r2SCAN meta-GGA run on RbScCr₂O₈ [C2/m] finished: O₂ release energy = 1.93 eV per molecule, relative mass loss Δm/m0 for the first O₂ release step = 9.9 %
r2SCAN+U run on Cs2NiO3 [P-1], species: O2 finished: O₂ release energy = 1.44 eV per molecule, relative mass loss Δm/m0 for the first O₂ release step = 1.4 %
r2SCAN meta-GGA run on pyrite-type lead dioxide (remark: the crystal is unstable) finished: O₂ release energy = 0.20 eV per molecule
r2SCAN meta-GGA run on LiAc₂BiO₆ [P2₁/c] finished: O₂ release energy = 2.02 eV per molecule, relative mass loss Δm/m0 for the first O₂ release step = 1.0 %
r2SCAN meta-GGA run on double perovskite Ba₂LuOsO₆ finished: O₂ release energy = 5.58 eV per molecule, relative mass loss Δm/m0 for the first O₂ release step = 5.4 %
r2SCAN meta-GGA run on double perovskite barium indium tantalate finished: O₂ release energy = 7.28 eV per molecule, relative mass loss Δm/m0 for the first O₂ release step = 4.2 %
r2SCAN meta-GGA run on tetragonal barium peroxide [I4/mmm] finished: O₂ release energy = 1.49 eV per molecule, relative mass loss Δm/m0 for the first O₂ release step = 9.4 %
r2SCAN meta-GGA run on cesium chromate (Cs₂CrO₄) [P3̄m1] (remark: the crystal is unstable) finished: O₂ release energy = 5.58 eV per molecule